First-principles data

1. Mn2Ba2CsH11 (I4/mmm): DFT (r2SCAN) calculated full band gap of the gapped spin channel 3.56 eV
2. Fe2CoRbCl8 (P-1): r²SCAN+U+rVV10 calculated full band gap of the gapped spin channel 3.14 eV
3. CsCu2VBr8 (C2/m): r²SCAN+rVV10 calculated full band gap of the gapped spin channel 2.06 eV
4. MgCe3K3Se8 (R-3m): r²SCAN+rVV10 calculated full band gap of the gapped spin channel 1.55 eV
5. TiCr2Se4 (C2/m): DFT (r2SCAN) calculated full band gap of the gapped spin channel 1.26 eV